Calculated properties

When Gd2HgO4 (space group P-3m1) is calculated with r2SCAN, the calculated bandgap energy is 2.86 eV. When La3Bi2Se (space group P-3m1) is calculated with r2SCAN+rVV10, the calculated bandgap energy is 0.00 eV.